Task: estimate the HSE06-D3//r2SCAN+rVV10 result for SiBr4 adsorbed on β-Si3N4(0001) with 6.0 NH2 and 6.0 NH per nm² (coverage 0.67 per nm², intact) (remark: not checked against measurements).
Answer: adsorption energy, defined as E(adsorbate/surface) − E(surface) − E(free adsorbate) -0.56 eV

Task: estimate the HSE06-D3//r2SCAN+rVV10 result for adsorbed C2H6 on a fluorinated α-Al2O3 (0001) surface carrying 15.3 bridging F atoms per nm² (adsorbed without dissociation, 0.73/nm²) (remark: not checked against measurements).
Answer: adsorption energy, defined as E(adsorbate/surface) − E(surface) − E(free adsorbate) -0.21 eV

Q: What does rev-vdW-DF2//r2SCAN+rVV10 give for amorphous SiO2 with 2.1 OSiMe3 and 2.1 OH per nm², with adsorbed HF (adsorbed without dissociation, 0.69/nm²) (remark: not checked against measurements; distant slab atoms move, so it may depend on the cell's size; one small patch, and a learned potential made the glass; the surface is metastable, as it has a lower form)?
A: The adsorption energy, defined as E(adsorbate/surface) − E(surface) − E(free adsorbate) is -0.52 eV.

Task: estimate the r2SCAN+rVV10 result for H2S on the bare IrO2(110) surface (adsorbed without dissociation, 0.83/nm²) (remark: this method missed its lab check; the thin slab distorts; at best metastable, as a reacted form is lower in r2SCAN+rVV10).
Answer: adsorption energy, defined as E(adsorbate/surface) − E(surface) − E(free adsorbate) -2.16 eV

Q: What does RPA+rSE@PBEsol//r2SCAN+rVV10 give for SiH4 adsorbed on the hydroxylated monoclinic ZrO2 (-111) surface (4.5 bridging OH/nm²) (adsorbed without dissociation, 0.75/nm²) (remark: not checked against measurements; a bond of the surface opens)?
A: The adsorption energy, defined as E(adsorbate/surface) − E(surface) − E(free adsorbate) is -0.55 eV.

Q: What does RPBE//rev-vdW-DF2 give for Sc(MeCp)3 adsorbed on Al/Sc-terminated Al3Sc(111) (remark: the same calculation in rev-vdW-DF2 missed its lab check)?
A: The energy of adsorption (negative = exothermic) is -0.14 eV and the formation energy relative to Sc(s), CH4(g) and H2(g) is 19.09 eV.

Q: What does vdW-DF2 give for atomic O adsorbed on clean Cu(110) (coverage of 0.93 nm⁻²) (remark: the same calculation in r2SCAN+rVV10 missed its lab check)?
A: The adsorption energy, defined as E(adsorbate/surface) − E(surface) − E(free adsorbate) is -4.20 eV and the energy of adsorption from half an isolated O2 molecule is -1.50 eV.

Task: estimate the rev-vdW-DF2 result for AlH2(CH3) on the Al-terminated (100) surface of RuAl (remark: this method missed its lab check).
Answer: energy of adsorption (negative = exothermic) -2.41 eV and formation energy relative to Al(s), CH4(g) and H2(g) -0.83 eV

Q: What does rev-vdW-DF2//r2SCAN+rVV10 give for acetic acid adsorbed on fluorinated bixbyite Y2O3(111), with 3.1 bridging F per nm² (adsorbed without dissociation, 0.52/nm²) (remark: not checked against measurements; at best metastable, as a reacted form is lower in r2SCAN+rVV10)?
A: The adsorption energy, defined as E(adsorbate/surface) − E(surface) − E(free adsorbate) is -1.29 eV.

Task: estimate the HSE06-D3//r2SCAN+rVV10 result for AlMe2(OiPr) adsorbed on fluorinated wurtzite ZnO(10-10), with 11.9 F per nm² (adsorbed without dissociation, 0.75/nm²) (remark: not checked against measurements; counts from the monomer, though the vapour can be largely dimers; the surface is metastable, as it has a lower form; at best metastable, as a reacted form is lower in r2SCAN+rVV10; a bond of the surface opens).
Answer: adsorption energy, defined as E(adsorbate/surface) − E(surface) − E(free adsorbate) -2.50 eV

Task: estimate the vdW-DF2 result for aniline adsorbed on W(110), with half a layer of O in threefold hollows (2×1) (adsorbed without dissociation, 0.88/nm²) (remark: not checked against measurements).
Answer: adsorption energy, defined as E(adsorbate/surface) − E(surface) − E(free adsorbate) -0.98 eV

Task: estimate the rev-vdW-DF2//r2SCAN+rVV10 result for InMe3 adsorbed on Ge(100)-(2×1), with one Cl on each dimer atom (coverage 0.78 per nm², intact) (remark: not checked against measurements; at best metastable, as a reacted form is lower in r2SCAN+rVV10).
Answer: adsorption energy, defined as E(adsorbate/surface) − E(surface) − E(free adsorbate) -0.35 eV